DFT results

At the DFT (r2SCAN) level, the (11-20) surface of Zr2IrAuSn2 (R3m) (6.8 Å film) shows a work function of 4.32 eV.
According to DFT-PBE, Mo3RuSi4 (P-6m2) (remark: doubtful: it includes the strain energy of another functional's geometry) has a mixing energy relative to RuSi and MoSi in the P-6m2 structure of -34.96 meV/atom.
At the MACE-MPA-0 (machine-learned potential) level, InAlO3 (C2/m) shows a cell volume per atom of 11.2 Å3/atom.
At the DFT-PBEsol level, a CuNi3(111) slab (Pm-3m) (film 8.1 angstroms in thickness) shows an electronic density of states near the Fermi level (within about 0.2 eV) of 1.362 states/eV per atom, a spin polarization ratio near the Fermi energy of -67.60 % and a largest atomic spin magnetic moment of 0.534 μB.
According to DFT-PBE, a sheet of MoSeS (remark: doubtful) has an E_vac − E_CBM of 4.16 eV.
According to DFT (r2SCAN), Sb_Pt^{0} in pyrite-type PtSb2 (cell size N_atoms = 24) has an average displacement of first-nearest-neighbor atoms away from the defect site of 0.178 Å and a displacement d_max of the most displaced host atom of 0.181 Å.
According to DFT (LDA), a two-dimensional crystal of Sb2Te2S has an average nearest-neighbour interatomic distance of 2.710 Å, a thickness excluding van der Waals radii of 6.515 Å, an a of 8.087 Å, a lattice parameter b of 10.19 Å, a mean bond length at the Te site for 3-fold coordination of 2.976 Å and a mean bond length at the S site for 3-fold coordination of 2.676 Å.
According to PET-MAD-S 1.6 (machine-learned potential), NbVN2 (P3m1) (remark: without LO-TO splitting) has a maximum zone-center phonon frequency (no LO-TO splitting) of 625 cm-1.